- Ti on Hf's site near the interface of monoclinic HfO2(001) on amorphous SiO2, 0.8 Å from interface 2 on the m-HfO2 side, 7-fold O-coordinated site: HSE06 (remark: one site in one model; one charge is only metastable; a lower electronic state wasn't relaxed; this method missed its lab check; includes rebonding) vertical charge-transition level from -2 to -1, measured from the m-HfO2 valence-band maximum 4.63 eV, E_relax after vertical transition (-2 → -1) 1.75 eV, mass-weighted distortion ΔQ (-1/-2) 11.6 amu^½ Å